{"formula": "K6OSe2", "sg": "P-3m1", "xc": "mBJ", "conduction-band effective mass [m_0]": 0.43}